Simulation summary

DFT (PBEsol) predicts that Ge diffusion along the Σ7 (21-30)[0001] symmetric tilt grain boundary in hcp Ru (remark: the same calculation in r2SCAN missed its lab check) has a segregation energy from its most stable site in bulk Ru (negative if bound) of -1.27 eV.